Simulation summary

With r2SCAN (our DFT code, unrelaxed, k points: 4), we obtain for B for Ge in plane 3 (site 3, with 2 Ge and 2 Si as neighbours) at a contact of amorphous Ti0.50(Si,Ge)0.50 on Si0.5Ge0.5, sample 1 a dopant segregation energy referenced to the bulk of -0.31 eV and a change in n-type Schottky barrier height of 0.584 eV. Calculations on the antimony dopant at void site 2, surrounded by 3 Ti and 6 Si atoms, in an amorphous Ti0.50Si0.50 contact layer on silicon (wide sample 7) with r2SCAN (VASP, relaxed) yield a dopant segregation energy referenced to the bulk of -0.48 eV, a change in n-type Schottky barrier height of 0.051 eV and a volume expansion caused by the dopant of 22.9 Å³. Calculations on Al substituting for Si on the film side of the interface between Si and amorphous Ti0.50Si0.50 (sample 6, site 1, coordinated by 2 Ti and 4 Si) with r2SCAN (VASP, unrelaxed, k points: 4) yield a dopant segregation energy referenced to the bulk of -1.10 eV and a change in n-type Schottky barrier height of 0.165 eV. Calculations on the Al_Ge substitutional defect with 3 Ti, 1 Ge and 2 Si neighbours in the a-Ti0.33(Si,Ge)0.67 contact layer on Si0.5Ge0.5 (site 6 of sample 3) with HSE06+SOC yield a dopant segregation energy referenced to the bulk of -0.96 eV and a change in n-type Schottky barrier height of 0.110 eV. Calculations on P for Si in the film (site 23, with 7 Ti and 2 Si as neighbours) at a contact of amorphous Ti0.50Si0.50 on Si, wide sample 7 with r2SCAN (our DFT code, on VASP's structure, k points: 3) yield a dopant segregation energy referenced to the bulk of -0.63 eV and a change in n-type Schottky barrier height of 0.001 eV. Calculations on Ga substituting for Si in atomic layer 2 of the interface between amorphous Ti0.50Si0.50 and Si (site 2, coordinated by 1 Ti and 4 Si, sample 7) with r2SCAN (VASP, relaxed, k points: 4) yield a dopant segregation energy referenced to the bulk of -0.76 eV, a change in n-type Schottky barrier height of 0.113 eV and a volume expansion caused by the dopant of -0.745 Å³. Calculations on As for Si in plane 4 (site 6, with 4 Si as neighbours) at a contact of amorphous Ti0.50Si0.50 on Si, wide sample 6 with r2SCAN (VASP, relaxed) yield a dopant segregation energy referenced to the bulk of -0.42 eV, a change in n-type Schottky barrier height of -0.384 eV and a volume expansion caused by the dopant of 1.18 Å³. With HSE06+SOC, we obtain for As at film void site 1 (neighbors Ti ×1, Ge ×3, Si ×4) in a-Ti0.50(Si,Ge)0.50/Si0.5Ge0.5 contact stack sample #14 a dopant segregation energy referenced to the bulk of 1.54 eV and a change in n-type Schottky barrier height of 0.01 eV. Calculations on B for Si in plane 5 (site 2, with 4 Si as neighbours) at a contact of amorphous Ti0.50Si0.50 on Si, sample 10 with r2SCAN (VASP, unrelaxed, k points: 2) yield a dopant segregation energy referenced to the bulk of -0.33 eV and a change in n-type Schottky barrier height of 1.142 eV. Calculations on Al in a void of the film (site 2, with 1 Mo and 5 Si as neighbours) at a contact of amorphous Mo0.33Si0.67 on Si, sample 3 with HSE06+SOC yield a dopant segregation energy referenced to the bulk of -1.23 eV and a change in n-type Schottky barrier height of -0.039 eV. Calculations on P_Si at the a-Ti0.62(Si,Ge)0.38/Si0.5Ge0.5 contact (sample 2, plane 2, site 3, neighbors: 1 Ti, 2 Ge, 2 Si) with r2SCAN (VASP, unrelaxed, k points: 2) yield a dopant segregation energy referenced to the bulk of -0.47 eV and a change in n-type Schottky barrier height of -0.220 eV. Calculations on the amorphous Ti0.50(Si,Ge)0.50 contact to Si0.5Ge0.5 with Ge replaced by S at film site 3 (neighbouring atoms 4 Ti and 3 Si, wide sample 3) with HSE06 (VASP, unrelaxed) yield a dopant segregation energy referenced to the bulk of -1.52 eV and a change in n-type Schottky barrier height of -0.046 eV. Calculations on substitutional In on Si site 10, coordinated by 4 Ti and 3 Si, on the film side of the interface between Si and amorphous Ti0.50Si0.50 (wide sample 10) with r2SCAN (our DFT code, unrelaxed, k points: 3, spin orbit: False) yield a dopant segregation energy referenced to the bulk of -1.53 eV and a change in n-type Schottky barrier height of 0.012 eV. With r2SCAN (VASP, relaxed, k points: 4, spin orbit: False), we obtain for the Ge-site Sn impurity in the a-Ni0.50(Si,Ge)0.50 contact layer on Si0.5Ge0.5 (sample 2, site 1, coordination shell: 4 Ni, 2 Si) a dopant segregation energy referenced to the bulk of -0.06 eV, a change in n-type Schottky barrier height of -0.032 eV and a volume expansion caused by the dopant of 6.25 Å³. Calculations on Sb for Si in plane 1 (site 5, with 4 Ti and 2 Si as neighbours) at a contact of amorphous Ti0.50(Si,Ge)0.50 on Si0.5Ge0.5, wide sample 4 with HSE06 (our DFT code, unrelaxed) yield a dopant segregation energy referenced to the bulk of -0.83 eV and a change in n-type Schottky barrier height of -0.047 eV. With r2SCAN (VASP, unrelaxed), we obtain for the Sb-doped a-Pt0.50Si0.50/Si contact (sample 1, dopant on Si site 1 in plane 1, with 4 Si neighbors) a dopant segregation energy referenced to the bulk of -0.91 eV and a change in n-type Schottky barrier height of -0.354 eV.